Simulation summary

Formula, System, Theory, Remark, Result
the reaction Ru(CH3C(O)CHC(CH2)O)(acac)(CO)2* → Ru(acac)(CO)2* + CH3C(O)CHC(CH2)O* on Ru(0001) precovered with 15.7 Si per nm², "1.59 nm² cell, acac: acetylacetonate", harmonic transition-state theory on r2SCAN+rVV10//rev-vdW-DF2, "the same calculation in rev-vdW-DF2 missed its lab check on clean surfaces' barriers; an adsorbed state may be short-lived; the search may have missed a lower arrangement of the layer; the barrier may be far too high, as the top wasn't joined to the reactant; no saddle, as the path falls straight to the products; further bonds break past the saddle", log10 of the forward rate constant in s⁻¹ (200 °C) 9.9; log10 of the forward rate constant in s⁻¹ (300 °C) 10.2; log10 of the forward rate constant in s⁻¹ (400 °C) 10.5
the reaction CH3CCCCH* + O* → CH2CCCCH* + OH* on Mo(110), -, harmonic transition-state theory on RPBE//rev-vdW-DF2, -, "log10 of the forward rate constant in s⁻¹ (200 °C, per site at unit coverages) -4.0; log10 of the forward rate constant in s⁻¹ (300 °C, per site at unit coverages) -1.1; log10 of the forward rate constant in s⁻¹ (400 °C, per site at unit coverages) 1.0; log10 of the backward rate constant in s⁻¹ (300 °C, per site at unit coverages) 9.7"